Simulation summary

Within PET-OMat-S (machine-learned potential), ordered Sc$_{0.5}$Al$_{0.5}$N (I4$_1$/amd) is found to have a formation energy from the elements of -1.50 eV/atom.
ordered TiW$_{0.5}$Mo$_{0.5}$Si$_2$ (Pmm2) ((001)-plane biaxial strain: +3%, cell clamped out of plane) was studied in DFT (PBEsol), where its electronic density of states near the Fermi level (within about 0.2 eV) equals 0.442 states/eV per atom, its elastic strain energy equals 34.39 meV per atom and its average in-plane stress (tensile positive) equals 12.00 GPa.
Ga$_2$AlN$_3$ (P3m1) (+2.4% strain along the [0001] axis, no transverse cell relaxation) was studied in DFT (PBEsol), where its mean nearest-neighbour (NN) spacing equals 1.935 Å, its minimum first-shell distance around Ga equals 1.948 Å and its maximum first-shell Ga–neighbour separation r$_{max}$ equals 1.990 Å.
Within DFT (r2SCAN), LiYAgP$_2$ (Pmmm) (+2% strain along the [010] axis, no transverse cell relaxation) is found to have a calculated electronic band gap of 0.00 eV.
Within DFT-LDA, a two-dimensional (2D) nanosheet of W$_3$S$_5$Te (remark: doubtful) is found to have an IP of 5.14 eV.
Within DFT (PBE), Mn$_4$SnP$_{10}$ (R3m) is found to have a formation energy from the elements of 0.02 eV/atom.
Within optB88-vdW, indium monoantimonide (Cmcm) is found to have a formation energy from the elements of -0.02 eV/atom. As measured, InSb (F-43m) has a formation enthalpy of -30.5 kJ/mol, or -0.158 eV/atom (298.15 K).
LuFeCrO$_4$ (R3m) was studied in CHGNet 0.3.0 (machine-learned potential) (remark: without LO-TO splitting), where its ω$_{max}$(Γ) equals 576 cm-1.
Within MEAM (force field), B2 PtAl (Pm-3m) (+1.5% biaxial strain in the (001) plane, other dimensions held) is found to have a softest optical mode frequency at q = 0 (negative if unstable) of 333.0 cm-1.
GaAlBi2 (P-4m2) (+2% uniaxial strain along [001]) was studied in RPBE (remark: without LO-TO splitting), where its ω$_{max}$(Γ) equals 265 cm-1.
In2BSbAs2 (Imm2) was studied in PET-OMat-S (machine-learned potential), where its softest optical mode frequency at q = 0 (negative if unstable) equals 52.12 cm-1.
GeSi$_5$C$_6$ (P3m1) ((0001)-plane biaxial strain: -4.5%) was studied in GFN1-xTB (tight binding), where its average volume per atom equals 10.6 Å3/atom.